First-principles data

| Crystal | System | Functional | Remark | (+5/+4) charge transition level above the a-InGaZnO<sub>4</sub> VBM [eV] | (+4/+3) charge transition level above the a-InGaZnO<sub>4</sub> VBM [eV] |
|---|---|---|---|---|---|
| N on O's site near the interface of amorphous SiO<sub>2</sub> on amorphous InGaZnO<sub>4</sub> (model 2) | 3.5 Å deep in a-InGaZnO<sub>4</sub>, measured from interface 1 | HSE06 | one site in one model; one charge is only metastable; the glass itself may hold the carrier; includes a wider rearrangement of the stack; an unsure charge correction; this method missed its lab check | 2.79 | 3.09 |